amorphous SiO2 with 4.1 OH per nm², band of the C-H stretch of CH bonded to two C and Hf (5 modes per cell) at the reacting site after the step O-H* + (O)2Hf(C5H5)(NMe2)* → (O)3Hf(C5H5)* + HNMe2 (earlier: HfCp(NMe2)3 binds at O-H and loses NMe2 as HNMe2, then the grafted group loses NMe2 as HNMe2 to another O-H), 1.5 nm² cell
functional: r2SCAN+rVV10
remark: such values missed their lab check in r2SCAN+rVV10; one small patch, and a learned potential made the glass; the product may have lower forms
harmonic wavenumber (intensity-weighted mean): 3228 cm-1
anharmonic wavenumber (Morse estimate): 3104 cm-1
harmonic wavenumber with D in place of H: 2396 cm-1